DFT results

A (010)-oriented surface of Al1 Ir2 O6 (Cmmm, no. 65) was studied in DFT-r2SCAN, where its surface energy equals 0.9 J/m².

A (001)-oriented surface of Ba1 O3 (P-42_1m, no. 113) was studied in r²SCAN+rVV10, where its surface energy equals 0.9 J/m².